Simulation summary

Q: What does RPBE on r2SCAN geometries give for lead on a zirconium site at an I2-type (0001) stacking fault in Zr (P63/mmc) (remark: not checked against measurements)?
A: The E_seg at the site nearest the fault plane, negative for binding is -0.331 eV.